DFT results

ordered CdTe0.875S0.125 (P-42m, tetragonal), light: sun, lifetime: 1, gap: HSE06, bands: semilocal by a photovoltaic cell's simulation (drift-diffusion, with HSE06's gap and AMSET on r²SCAN's bands) → photovoltaic efficiency η in sunlight 17.5 %, Voc (solar illumination) 0.68 V, short-circuit current density J_sc normalized to solar irradiance 335 mA/W, solar cell fill factor in sunlight 76 %